DFT results

| Compound | Space group | Method | Electron band mass [mₑ] |
|---|---|---|---|
| trigonal Mg3P2 (magnesium phosphide) | P-3m1, trigonal | r2SCAN | 0.34 |